Bi3ScO6 (bismuth scandium oxide) (space group R-3) by G0W0@r²SCAN (with r²SCAN's spin-orbit coupling added) → calculated ΔEg (direct minus fundamental, SOC-corrected G0W0) 0.13 eV